{"compound": "nitrogen incorporated in place of oxygen in an amorphous Ga-Zn-O network (Ga-to-Zn ratio of 5 to 1)", "system": "defect charge 0, three N–Ga bonds of 1.88, 1.91 and 2.02 Å", "method": "DFT-r2SCAN", "remark": "a learned potential made the glass", "Bader charge of that N [e]": -1.17}